Computed values

According to DD-PBE0 on HSE06 geometries, the complex formed by substitutional boron and interstitial iron in silicon-I (charge 0, spin 3/2, about C3v symmetry, nucleus: Si with 4 Si at 2.35 to 2.36 Å, 4.62 Å from the atom with the most spin, mean of 3 alike) (remark: the isotropic part lacks core polarization) has an isotropic ²⁹Si hyperfine coupling a of -4.00 MHz and an axial ²⁹Si hyperfine coupling b (A∥ = a + 2b) of -0.58 MHz.